Q: What does DFT (r2SCAN) give for a Ga atom (neighbours O at 1.83, 1.84, 1.86 and 1.90 Å; nearest metal Zn at 3.02 Å; 4.4 Å from the defect) at an O vacancy (charge +1; the missing O was bonded to 2 Ga and 2 Zn; nearest metals Zn at 1.8 Å, Ga at 2.1 Å, Ga at 2.4 Å, Zn at 2.6 Å and Ga at 3.1 Å) in amorphous InGaZnO4 of low density (5.53 g/cm³) (remark: a learned potential made the glass; this form is never the stable one in HSE06)?
A: The s-projected atomic spin population (PAW sphere) is 0.002 electrons, the p component of the local spin magnetization in the PAW sphere is 0.003 electrons and the d component of the site-projected spin magnetisation (PAW sphere) is 0.002 electrons.